{"compound": "ZnSiN2", "space_group": "R-3m", "system": "neutral missing silicon atom (v(Si)), 28-atom simulation cell, with respect to the elemental phases", "method": "AM05", "remark": "doubtful: it includes the strain energy of another functional's geometry", "formation energy [eV]": 7.90}
{"compound": "Sc5Al3N8", "space_group": "P-6m2", "system": "neutral Al-on-Sc antisite (site 3 of 3), 48-atom cell, from the pure elements", "method": "DFT-PBEsol", "formation energy [eV]": 0.67}
{"compound": "FeB-type TiSi", "space_group": "Pnma", "system": "neutral O interstitial, 32-atom cell, Si-rich", "method": "MACE-MPA-0 (machine-learned potential)", "formation energy [eV]": -1.74}
{"compound": "cubic BaTiO3", "space_group": "Pm-3m", "system": "neutral missing titanium atom (v(Ti)), 35-atom simulation cell, with respect to the elemental phases", "method": "MACE-MPA-0 (machine-learned potential)", "formation energy [eV]": 12.93}
{"compound": "InAlSb2", "space_group": "Pmn21", "system": "neutral In vacancy, 32-atom cell, from the pure elements", "method": "PET-OMat-S (machine-learned potential)", "formation energy [eV]": 2.20}
{"compound": "cubic Laves phase HfV2", "system": "neutral vanadium-on-hafnium antisite defect, supercell size: 24 atoms, chemical potential limit: V-rich", "method": "DFT-PBEsol", "formation energy [eV]": 0.54}
{"compound": "HfPtSi2", "space_group": "Pmn21", "system": "neutral Si-on-Pt antisite, 32-atom cell, from the pure elements", "method": "DFT-PBEsol", "formation energy [eV]": 2.35}
{"compound": "W2MoGeSi5", "space_group": "Fmm2", "system": "neutral missing silicon atom (v(Si)) (next to 3 Ge, 3 Mo, 2 Si and 2 W), 27-atom simulation cell, with respect to the elemental phases", "method": "PET-OMat-S (machine-learned potential)", "formation energy [eV]": 1.82}
{"compound": "ordered Hf0.25Zr0.75O2", "space_group": "Pmm2", "system": "neutral missing oxygen atom (v(O)) (site 4 of 6), 24-atom simulation cell, with respect to the elemental phases", "method": "revPBE", "remark": "doubtful: it includes the strain energy of another functional's geometry", "formation energy [eV]": 5.55}
{"compound": "Na3CuO2", "space_group": "Ibam", "system": "neutral missing copper atom (v(Cu)), 24-atom simulation cell, with respect to the elemental phases", "method": "PET-OMat-S (machine-learned potential)", "formation energy [eV]": 1.30}
{"compound": "SnSi5C6", "space_group": "P3m1", "system": "neutral silicon-on-tin antisite defect (Si(Sn)), 48-atom simulation cell, with respect to the elemental phases", "method": "DFT-PBEsol", "formation energy [eV]": -3.30}
{"compound": "vacancy-ordered double perovskite Rb2PtCl6", "space_group": "Fm-3m", "system": "neutral Pt vacancy, 36-atom cell, from the pure elements", "method": "r²SCAN+rVV10", "remark": "doubtful: it includes the strain energy of another functional's geometry", "formation energy [eV]": 6.06}